Computed values

ZrN (space group Fm-3m), randomly placed Al atoms on Zr sites, concentration 24% on the zirconium sublattice, 12.0 per 100 sites overall by r2SCAN on PBEsol geometries -> rough proportion of the projected density of states (PDOS) at the Fermi energy due to zirconium 82 %, rough proportion of the projected density of states (PDOS) at the Fermi energy due to nitrogen 17 %, rough proportion of the projected density of states (PDOS) at the Fermi energy due to aluminum 1 %
NiAl (space group Pm-3m), randomly placed interstitial O atoms, N_defects/N_sites = 11.8/100 by r2SCAN on PBEsol geometries -> rough proportion of the projected density of states (PDOS) at the Fermi energy due to nickel 89 %, rough proportion of the projected density of states (PDOS) at the Fermi energy due to aluminum 7 %, rough proportion of the projected density of states (PDOS) at the Fermi energy due to oxygen 4 %
WSi2 (space group I4/mmm), randomly placed W vacancies, 5.8 per 100 lattice sites, or 17% of the W sites by r2SCAN on PBEsol geometries -> rough proportion of the projected density of states (PDOS) at the Fermi energy due to tungsten 68 %, rough proportion of the projected density of states (PDOS) at the Fermi energy due to silicon 32 %
RhAl (space group Pm-3m), randomly placed interstitial N atoms, N_defects/N_sites = 2.8/100 by r2SCAN on PBEsol geometries -> rough proportion of the projected density of states (PDOS) at the Fermi energy due to rhodium 94 %, rough proportion of the projected density of states (PDOS) at the Fermi energy due to aluminum 4 %, rough proportion of the projected density of states (PDOS) at the Fermi energy due to nitrogen 2 %